DFT results

Formula & Symmetry & System & Method & Remark & Result \\
\hline
(100) SnMgO2 surface & P4/nmm & film thickness 6.2 Å & MACE-MPA-0+D3(BJ) (machine-learned potential) & - & specific surface energy 1.03 J m-2 \\
MoN (molybdenum mononitride) & P3m1 & neutral V_N defect, periodic cell with 36 atoms & DFT (PBEsol) & - & average nearest-neighbor outward relaxation at the defect site -0.006 Å; maximum host-atom displacement Δr_max 0.067 Å \\
PtSTe & P3m1 & - & DFT (PBE) & doubtful: it includes the strain energy of another functional's geometry & E_f -0.27 eV/atom \\
(110) FePt2Ni surface & P4/mmm & film thickness 7.7 Å & DFT (PBE) & - & work function 5.05 eV \\